1. YCd4PO4 (P4/mmm, #123): SevenNet-l3i5 (machine-learned potential) average volume per atom 16.9 A^3/atom
2. cubic CsSnBr3 (Pm-3m, #221): DFT (PBE) m_e* 0.14 m_0
3. TaRe (Cmmm), +1% uniaxial strain along [010]: DFT (PBEsol) average volume per atom 16.0 A^3/atom
4. As4S3Te3 (R3m, #160): r2SCAN+rVV10 average volume per atom 24.1 A^3/atom